According to AM05, B3 N2 Sb1 (I-4m2) has a density of states within about 0.2 eV of the Fermi level of 0.209 states/eV per atom.